VN (space group P-6m2), Sn migration by the vacancy mechanism, on N's site, paired with a vacancy of N, rich limits set by the pure elements or spontaneous vacancies, ignoring other compounds by optB86b-vdW on r2SCAN geometries (remark: the same calculation in r2SCAN missed its lab check; a structure wasn't relaxed in its final electronic state; an upper bound; diffusion in real samples may be far faster) => activation energy of diffusion with equilibrium vacancies, V-rich 4.02 eV, activation energy of diffusion with equilibrium vacancies, N-rich 6.75 eV
cubic zinc(II) selenide, substitutional In impurity at the Zn site, charge +1, atom: Se with 3 Zn at 2.49 Å and 1 In at 2.59 Å, 2.6 Å from the defect by HSE06 ΔSCF on r2SCAN geometries (remark: such values missed their lab check, which had only other elements) => EB(Se 3d) − EB(Se 3d, perfect crystal) 0.64 eV
monoclinic hafnia (space group #14), defect pair of a substitutional Ta impurity at the Hf site and a substitutional Ba impurity at the Hf site, charge-state-specific ground-state geometry by DD-r2SCAN (remark: the spin is unsure; the pair may not be bound; not checked against measurements) => defect relaxation volume in charge state -3 at EF = E_VBM 22.8 Å^3, defect relaxation volume in charge state -3 at EF = E_CBM 19.1 Å^3
α-aluminum oxide, Rh at an interstitial site, 0 charge state, S = 1/2, symmetry close to C1 by DD-PBE0 on HSE06 geometries => integrated spin density summed over all Al sites -0.03 electrons, integrated spin density summed over all O sites 0.20 electrons, integrated spin density summed over all Rh sites 0.82 electrons
bond-breaking step MoI4* → MoI3* + iodine adatom on molybdenum (110) with a preadsorbed NH density of 10.7 nm⁻², 1.12 nm² surface supercell by optB88-vdW//rev-vdW-DF2 (remark: the same calculation in rev-vdW-DF2 missed its lab check on clean surfaces' barriers; the barrier may be far too high, as the path may not begin at the reactant's lowest pose; the layer rearranges into a higher form than its reference, and a lower one may exist) => TS energy vs. gas-phase reactant -2.35 eV
pristine GaN (10-10) facet, surface N atom (bonded to Ga, and to C of the adsorbate; 1.9 Å above the adsorbate-free surface's top heavy atom) beside reacted W(CO)6 (split into C6O5W (on Ga and N) and O (on Ga)), adsorbed at a surface density of 1.01 × 10¹⁴ per cm² by r2SCAN+rVV10 (remark: other products may be lower) => N-Ga bond distance 1.93 Å, N–C bond length to the adsorbate 1.18 Å
β-gallium(III) oxide, defect pair of H at an interstitial site and a substitutional Be impurity at the Ga site, charge-state-specific ground-state geometry by HSE (remark: the supercell may bias an open shell's anisotropy; not checked against measurements) => algebraically smallest eigenvalue of Pij, the elastic dipole tensor, in the +1 charge state with EF at the valence-band edge (positive if the crystal expands) -10.3 eV, intermediate principal component of the defect elastic dipole in charge state +1, Fermi energy at the valence-band maximum, positive for a defect that expands the host -5.8 eV, maximum principal elastic dipole, charge +1, EF − E_VBM = 0 (positive for expansion) -0.1 eV
second intermediate in the aqueous cleavage of the Ga-O bond of Ga(OH)2(H2O)-OZn(OH)(H2O)2 (a cluster model of an oxide of In, Ga, Zn or Sn, such as IGZO or ITO) by oxalic acid, 3 further explicit waters, etchant at 1 mol/L, a path on which the metal first binds the new group; at this point: with the bond whole and a new group other than water on the metal by ωB97M-V/SMD//B3LYP-D4 => WBI(Ga–O_leaving) 0.56
N-substituted o-Hf0.5Zr0.5O2 (Pca2₁, polar) with N on 3.12% of anion sites and compensating vacancies on 1.56% of O sites, (111) film with εxx = εyy = +2% in the film plane, one Hf16Zr16O61N2 SQS supercell, homogeneous reversal, former spacer layers carrying the polarization afterwards and former polar layers acting as spacers by HSE06 on r2SCAN+rVV10 geometries (remark: not checked against measurements) => ΔEsw (switching barrier) 40.7 meV per formula unit
bare Ta(110), Cl atom (in Cl4W; bonded to W, and to 3 Ta of the surface; one of 4 alike) of the adsorbed product of the step WCl5 → WCl4* + Cl*, coverage 0.81 per nm² by PBEsol ΔSCF on r2SCAN+rVV10 geometries (remark: not checked against measurements; the product may have lower forms) => Cl 2p3/2 binding energy shift relative to Cl bonded to H in gas-phase HCl (work function of the adsorbate-free surface added) -2.28 eV
reaction TiCpCl3* + SiCl3* → TiCpCl2* + SiCl4* on Si-terminated C49-TiSi2(021) (axes a < c < b) by rev-vdW-DF2 (remark: this method missed its lab check; an adsorbed state has a lower form, perhaps behind a barrier; a lower path, on which other bonds change too, may exist) => activation barrier from reactants adsorbed at infinite separation 1.52 eV
CH3CHCH2/Mo5Si3(110) (Si-terminated) by optB88-vdW//rev-vdW-DF2 (remark: the same calculation in rev-vdW-DF2 missed its lab check) => adsorption energy E_ads (negative = bound) -1.39 eV, energy of formation from CH4(g) and H2(g) 1.41 eV
Ca/Ti co-substituted AlN in the layered hexagonal phase, kept flat, with cation-site fractions of 8.33% and 8.33%, respectively, on a wurtzite-phase (0001) template at +3% epitaxial strain, single quasirandom Al40Ca4Ti4N48 supercell by r2SCAN+rVV10 => effective coordination number (ECN) of N 4.0, mean bond length at N sites 1.924 Å
β-Si3N4(0001) with 6.0 NH2 and 6.0 NH per nm², band of the Si-N stretch of NH2 bonded to Hf and Si (the higher in wavenumber of 2 such; one mode per cell) at the reacting site after the step N-H* + N-Hf(NH2)3* → (N)2Hf(NH2)2* + NH3 (earlier: HfCl4 binds at N-H and loses Cl as HCl, then NH3 replaces the grafted group's Cl with NH2, releasing HCl (three times)), 1.5 nm² cell by r2SCAN+rVV10 (remark: not checked against measurements; the product may have lower forms) => integrated IR absorption intensity per cell, polarised along the surface normal 24 km/mol
substitutional Ga on the As site near the interface of Al2O3 on cation-terminated In0.5Ga0.5As(001), 5.0 Å deep in In0.5Ga0.5As, measured from interface 1 (upper cation-terminated (001) face of In0.5Ga0.5As against Al2O3), 2 Ga + 2 In neighbours by TASK (remark: one site in one model; the same calculation in HSE06 missed its lab check) => Hubbard U of the defect level, U_eff, with q = -1 as the middle charge state 0.41 eV
dysprosia (space group #206), Ni at an interstitial site, best-case growth conditions for incorporation, μ_Ni = 0 eV with the elemental standard state as zero by r2SCAN with HSE06 band edges (remark: a lower state may be missing; the guest's 4f shell is frozen; not checked against measurements) => formation energy (charge +3, Fermi level at VBM) -3.82 eV, formation energy (charge +2, Fermi level at VBM) -3.18 eV, formation energy (charge +1, Fermi level at VBM) -0.43 eV, formation energy (charge 0, Fermi level at VBM) 2.92 eV, formation energy for EF in the middle of the band gap 2.27 eV